Computed values

The point defect In_Cu in Cu2O (space group Pn-3m, no. 224) (site fraction 1/32) was studied in PBEsol, where its energy of substitution equals 0.04 eV.
The point defect Pt_Pd (site 1 of 5) in Ag5Pd7 (space group Pmm2, no. 25) (site fraction 1/21) was studied in optPBE-vdW (remark: doubtful: it includes the strain energy of another functional's geometry), where its energy of substitution equals 0.08 eV.
The point defect La_Cd in Cd2O5Zn3 (space group Imm2, no. 44) (site fraction 1/6) was studied in PBEsol+D3 (remark: doubtful: it includes the strain energy of another functional's geometry), where its energy of substitution equals -4.60 eV.
Ag substituting for Nb in Heusler NbCo2Al (space group Fm-3m) (1 in 8) was studied in r2SCAN, where its energy of substitution equals 2.93 eV.
Within r2SCAN+rVV10, the point defect Ge_Al (site 1 of 3) in Al5NiPd4 (space group P4/mmm, no. 123) (site fraction 1/20) (remark: doubtful: it includes the strain energy of another functional's geometry) is found to have an energy of substitution of 1.63 eV.
The point defect W_Cr in Cr2Mo (space group Fd-3m, no. 227) (site fraction 1/16) was studied in PBEsol, where its energy of substitution equals 0.57 eV.
Cd substituting for In (site 2 of 2) in PdIn (space group P6/mmm) (1 in 18) was studied in HSE06 (remark: doubtful: it includes the strain energy of another functional's geometry), where its energy of substitution equals 0.41 eV.
Within r2SCAN, Hf substituting for Ta (next to 4 Mo and 4 Ta) in Ta7Mo (space group P-1) (1 in 28) is found to have an energy of substitution of 0.32 eV.
Se substituting for Cl (site 1 of 2) in Cs4AuHCl2 (space group P2/m) (1 in 8) was studied in r2SCAN, where its energy of substitution equals 3.13 eV.
Within PET-OMat-S (machine-learned potential), the point defect Hf_U in B3ReU (space group P63/mmc, no. 194) (site fraction 1/6) is found to have an energy of substitution of 0.04 eV.
Within AM05, the point defect Ge_Ga (5-fold site) in AlCa2Ga3Zn4 (space group C222, no. 21) (site fraction 1/9) (remark: doubtful: it includes the strain energy of another functional's geometry) is found to have an energy of substitution of -0.21 eV.
Within r2SCAN, Re substituting for Pt in L12 PtNi3 (space group Pm-3m) (1 in 8) is found to have an energy of substitution of 1.27 eV.
Within HSE06, the point defect Sb_Se (site 2 of 3) in Ba6SSe5 (space group C2/m, no. 12) (site fraction 1/20) is found to have an energy of substitution of 3.43 eV.
Within HSE06, the point defect Cl_S (next to 2 Mo and 1 W) in a sheet of MoS2Se2W (site fraction 1/12) (remark: doubtful) is found to have an energy of substitution of 1.51 eV.
The point defect Pb_Bi in Bi2O2Te (space group I4/mmm, no. 139) (site fraction 1/10) was studied in r2SCAN, where its energy of substitution equals -0.19 eV.
Ni substituting for Zn in La2FeZnC (space group P4/mmm) (1 in 6) was studied in AM05 (remark: doubtful: it includes the strain energy of another functional's geometry), where its energy of substitution equals 1.26 eV.
The point defect Ru_Si in ε-FeSi (space group P213, no. 198) (site fraction 1/16) was studied in AM05 (remark: doubtful: it includes the strain energy of another functional's geometry), where its energy of substitution equals 3.77 eV.
Zr substituting for Hf in Hf2NiAl3 (space group P63/mmc) (1 in 12) was studied in optB88-vdW (remark: doubtful: it includes the strain energy of another functional's geometry), where its energy of substitution equals -0.15 eV.
The point defect Ge_Si in Si3Zr5 (space group P-31m, no. 162) (site fraction 1/18) was studied in PBEsol, where its energy of substitution equals 0.02 eV.
The point defect Ga_Si in Al3Fe2Si (space group Fd-3m, no. 227) (site fraction 1/4) was studied in r2SCAN-L, where its energy of substitution equals 0.85 eV.
Within r2SCAN+rVV10, the point defect Ag_Cu in AuCu (space group P-3m1, no. 164) (site fraction 1/18) is found to have an energy of substitution of -0.11 eV.
The point defect Nb_V (next to 4 Al and 8 V) in Al3V5 (space group C2/m, no. 12) (site fraction 1/20) was studied in PET-OMat-S (machine-learned potential), where its energy of substitution equals 0.14 eV.
Within PET-MAD-S 1.6 (machine-learned potential), the point defect Ga_Al (12-fold site) in Al5CaRh (space group P4/mmm, no. 123) (site fraction 1/20) is found to have an energy of substitution of -0.21 eV.
The point defect Sn_Ge (site 2 of 2) in BeGe2N4Zn (space group I-4, no. 82) (site fraction 1/10) was studied in PBEsol+D3 (remark: doubtful: it includes the strain energy of another functional's geometry), where its energy of substitution equals 1.08 eV.